First-principles data

r2SCAN+rVV10 with HSE06 band edges predicts that interstitial H in Zn2TeSe (space group I-42d) (in the growth that favours it most) has a defect formation enthalpy with the Fermi energy at midgap of 2.26 eV.
r2SCAN with HSE06 band edges predicts that Pm at the Cu position in β-BaCu4S3 (8f site at (0, 0.09, 0.52), most favorable growth conditions for the defect) (remark: further charges may be stable; The perfect crystal gains by a distortion that a defect or a carrier set off in another calculation, so it is probably unstable at 0 K, and these numbers are for the undistorted form) has a defect formation enthalpy with the Fermi energy at midgap of 1.91 eV.
r2SCAN with HSE06 band edges predicts that N at the O position in LaY3O6 (space group C2, no. 5) (Wyckoff position 4c at (0.16, 0.41, 0.02), growth conditions giving the defect its lowest formation energy) has a defect formation enthalpy with the Fermi energy at midgap of 1.70 eV.
r2SCAN with HSE06 band edges predicts that C at the P position in Cd2GeP4 (space group Pnma, no. 62) (Wyckoff 8d, x = 0.04, y = 0.52, z = 0.67, optimal growth conditions for forming this defect) has a defect formation enthalpy with the Fermi energy at midgap of 2.08 eV.
r2SCAN with HSE06 band edges gives Cl at the O position in AgCu3O2 (space group R-3m, no. 166) (at the allowed chemical potentials that minimize its formation energy) (remark: further charges may be stable) a defect formation enthalpy with the Fermi energy at midgap of 1.65 eV.
r2SCAN with HSE06 band edges predicts that N at the O position in tetragonal YOF (space group P4/nmm, no. 129) (at the allowed chemical potentials that minimize its formation energy) has a defect formation enthalpy with the Fermi energy at midgap of 1.37 eV.
r2SCAN with HSE06 band edges predicts that Al at the Si position in 15R-SiC (3a site, fractional coordinates 0, 0, 0.53, growth limit where the defect forms most readily) (remark: further charges may be stable) has a defect formation enthalpy with the Fermi energy at midgap of 0.73 eV.
r2SCAN+rVV10 with HSE06 band edges predicts that the In vacancy in AgIn2AsS2 (space group I-4m2, no. 119) (at the allowed chemical potentials that minimize its formation energy) (remark: further charges may be stable) has a defect formation enthalpy with the Fermi energy at midgap of 2.51 eV.